DFT results

wurtzite CoO(0001) with 5.7 bridging OH per nm² (a model of cobalt's native oxide) versus amorphous HfO2 with 6.7 OH per nm², initial uptake of MoO2Cl2 with no inhibitor, precursor at 10 Pa
functional: transition-state theory on HSE06-D3(BJ)//r²SCAN+rVV10 (no better than guessing on published processes)
remark: r2SCAN+rVV10 missed its lab check on sticking probabilities; first steps on ideal surfaces, not a film's selectivity; one patch of a glass that a learned potential made; this approach missed its lab check on selectivity; uptake on oxidised Co may be too high
log10 of the uptake rate on oxidised Co over that on HfO2 (250 °C): 0.0
log10 of the uptake rate on oxidised Co over that on HfO2 (400 °C): 0.0
log10 of the uptake rate on oxidised Co over that on HfO2 (550 °C): 0.0